First-principles data

According to r²SCAN+rVV10, Pb$_{4}$MgSe$_{5}$ [C2/m] has a magnetic moment of 0.0 Bohr magnetons per atom.